MACE-MPA-0 (machine-learned potential) predicts that Al2BiLuO6 in #225 (remark: without LO-TO splitting) has a highest optical phonon frequency at Γ of 835 cm⁻¹.